First-principles data

r²SCAN+rVV10 run on CsAg2VSeS3 (Ama2) finished: net spin moment = 0.00 μB/atom
DD-r²SCANH with spin-orbit coupling run on Ba₂Al₃O₆ (I4̄3m, cubic) finished: offset of the lowest direct gap above the band gap computed with DD-r²SCANH = 0.00 eV
HSE06 run on GdBi₁₆ScAs₆Te₁₈ (P1, triclinic) finished: calculated energy gap = 0.60 eV
r2SCAN run on YbNiInGa (Pnma, orthorhombic) finished: volume = 18.9 Å3/atom
PBEsol run on KSc₈B₁₂ (Pmma, orthorhombic) finished: ΔH_f = -0.70 eV atom⁻¹
r²SCAN+rVV10 run on Cs₂Sc₄O₇ (P3̄1m, trigonal) finished: calculated minimum direct band gap = 4.72 eV
r2SCAN run on Y(BF4)3 (P3121) finished: ΔH_f = -3.34 eV atom⁻¹
r2SCAN run on Sc₂Hf₂ZrSi₃ (Cmcm, orthorhombic) finished: ρ_calc = 6.78 g/cm³, energy relative to competing phases = 48 meV/atom, cohesion energy = 5.87 eV atom⁻¹, density of states at the Fermi level = 0.62 per eV per atom
r2SCAN run on ZrTa₅C₅ (C2/m, monoclinic) finished: ΔH_f = -0.74 eV atom⁻¹
r2SCAN run on Ta2Co5Rh (P4/mmm) finished: ρ_calc = 12.73 g/cm³, energy relative to competing phases = 33 meV/atom, cohesion energy = 5.79 eV atom⁻¹, density of states at the Fermi level = 0.62 per eV per atom
HSE06 run on LiRaBiTe₃ (Cmcm, orthorhombic) finished: calculated energy gap = 1.56 eV
r2SCAN run on TiFe₄₀Zn₇ (Cm, monoclinic) (remark: the magnetic order is undecided) finished: net spin moment = 2.18 μB/atom